| formula | space group | case | theory | remark | substitution energy [eV] |
|---|---|---|---|---|---|
| A15 Ti3Ir | Pm-3n | point defect Li(Ti), 1-in-24 replacement | r2SCAN | - | 1.44 |
| Hf3S5Te | P3m1 | point defect I(S) (site 3 of 5), 1-in-20 replacement | HSE06+D3(BJ) | - | 1.14 |
| Cu3Nb2O8 | P-1 | W substituting for Nb, 1 in 4 | r2SCAN+D3(BJ) | not the ground state; doubtful: it includes the strain energy of another functional's geometry | 1.57 |
| LaIr3Pt2 | P6/mmm | K substituting for La, 1 in 6 | PBEsol | doubtful | 4.77 |
| L12-ordered Fe3Pt | - | point defect Sn(Pt), 1-in-8 replacement | r2SCAN | doubtful: it includes the strain energy of another functional's geometry | 1.48 |
| YScAl4 | F-43m | point defect Zr(Sc), 1-in-8 replacement | PBEsol | doubtful | -0.15 |
| Tl4Br3At | Cmmm | point defect Cd(Tl) (next to 2 At and 4 Br), 1-in-16 replacement | r2SCAN | - | 1.37 |
| Ruddlesden-Popper Ba2ZrO4 | I4/mmm | point defect H(O) (next to 2 Zr), 1-in-20 replacement | MACE-MPA-0 (machine-learned potential) | - | 4.37 |
| CaSc2Zr3N6 | P-1 | point defect Bi(Zr) (site 2 of 2), 1-in-9 replacement | MACE-MPA-0 (machine-learned potential) | - | 6.46 |
| Ba2CuZn3Sn4 | C222 | point defect Ge(Sn) (site 1 of 3), 1-in-12 replacement | BEEF-vdW | doubtful: it includes the strain energy of another functional's geometry | 0.21 |
| stannite Cu2HgSnSe4 | - | point defect Mg(Sn), 1-in-4 replacement | PBEsol | - | -0.84 |
| LaNi2O4 | C2/c | point defect Sr(La), 1-in-4 replacement | PBEsol | doubtful: it relaxed to a cell whose proportions differ from the given one's by over 8% | 2.40 |
| BaI2O6 | C2/c | point defect La(Ba), 1-in-4 replacement | r2SCAN | - | 0.07 |
| Hf5Al11 | P4mm | point defect Zn(Al) (site 2 of 7), 1-in-22 replacement | OFR2 | doubtful: it includes the strain energy of another functional's geometry | 0.08 |
| Ga5Al2Sb7 | Cm | point defect Ge(Ga) (site 5 of 5), 1-in-15 replacement | HSE06 | doubtful: it includes the strain energy of another functional's geometry | 1.46 |
| Y6As2PTe3 | P-1 | Se substituting for Te (site 2 of 2), 1 in 9 | r2SCAN | - | -0.77 |
| Fe4Co5 | I4/mmm | Ru substituting for Fe, 1 in 12 | r2SCAN | - | 0.79 |
| AuCu2In | I-4m2 | Pt substituting for Au, 1 in 9 | r2SCAN+SOC | doubtful: it includes the strain energy of another functional's geometry | -0.61 |
| Ni3InSnSe2 | R-3m | point defect Te(Se), 1-in-8 replacement | HSE06 | - | 0.77 |
| Sb2Se | P-3m1 | point defect Pb(Sb) (site 3 of 3), 1-in-24 replacement | r2SCAN+D3(BJ) | - | 0.32 |
| Cd3Hg3S2Te4 | Pm | point defect Sb(Te) (site 3 of 4), 1-in-8 replacement | LDA | doubtful: it includes the strain energy of another functional's geometry | 1.11 |
| MgCdHg6S8 | P-42m | point defect Se(S) (next to 1 Cd and 3 Hg), 1-in-16 replacement | HSE06 | doubtful: it includes the strain energy of another functional's geometry | -0.05 |
| ordered Sn0.0625Ge0.75Si0.1875 | P3m1 | point defect Sb(Si) (site 2 of 3), 1-in-9 replacement | r2SCAN | - | 0.79 |
| ordered Cd0.375Hg0.625Se | Pm | point defect Bi(Cd) (site 1 of 3), 1-in-6 replacement | AM05 | doubtful: it includes the strain energy of another functional's geometry | 1.40 |